First-principles data

Formula	Space group	experiment	Functional	Theoretical density [g/cm3]	Energy relative to competing phases [meV atom⁻¹]	Crystal binding energy relative to isolated atoms [eV atom⁻¹]
monoclinic Li5AsO5	C2/m, No. 12	-	r2SCAN meta-GGA	3.32	102	4.23
orthorhombic SnS	Pnma, No. 62	density 5.08 g/cm³ (288 to 298 K), cohesive energy 682 kJ/mol (heats of formation)	r2SCAN meta-GGA	4.90	-79	3.60